Simulation summary

crystal  symmetry  method  remark  result
monoclinic MoWS<sub>4</sub>  Pc, no. 7  rev-vdW-DF2  -  density 6.30 g/cm³; energy above competing phases -2 meV/atom
hexagonal Pb<sub>2</sub>AlHf<sub>4</sub>N<sub>2</sub>  P6<sub>3</sub>/mmc, no. 194  r²SCAN+rVV10  -  volume 18 Å³/atom
GaV4S8  F-43m  r²SCAN  -  energy of formation -1.1 eV/atom
trigonal NiB<sub>144</sub>O<sub>23</sub>  P3m1, no. 156  r²SCAN  -  net moment 0.0 μB/atom
tetragonal NbHfC<sub>2</sub>  P4/nmm, no. 129  GGA-PBEsol  -  bulk modulus 283 GPa
(010) orthorhombic Sc<sub>2</sub>Se<sub>3</sub> surface  Fddd, no. 70  the study of adsorption in HSE06 (starting from r²SCAN's structures)  -  adsorption energy of O by HSE06 1.08 eV; adsorption energy of S by HSE06 0.05 eV; adsorption energy of O less that of S by HSE06 1.04 eV
(10-11) trigonal Be<sub>8</sub>OsV<sub>3</sub> surface  P3m1, no. 156  r²SCAN  -  surface energy 3.2 J/m2
triclinic Ti<sub>29</sub>N<sub>30</sub>  P-1, no. 2  r²SCAN  -  bulk modulus 289 GPa
tetragonal Ta<sub>2</sub>La<sub>2</sub>O<sub>7</sub>Cl<sub>2</sub>  P4<sub>2</sub>/m, no. 84  r²SCAN  -  density 6.47 g/cm³; energy above competing phases 66 meV/atom; cohesive energy 6.81 eV/atom
monoclinic TlCa<sub>5</sub>Co<sub>2</sub>Se<sub>8</sub>O<sub>24</sub>  P2/c, no. 13  r²SCAN+U  the magnetic order is undecided  largest atomic moment 2.51 μB; magnetisation 0.12 T; lead of parallel spins over the best other order 0.0 meV per magnetic atom
CaY2Th4Se12  P-31m  r²SCAN+rVV10  -  volume 32 Å³/atom
monoclinic CuAg<sub>2</sub>LiSi<sub>2</sub>S<sub>6</sub>  Pc, no. 7  HSE  -  computed band gap 2.9 eV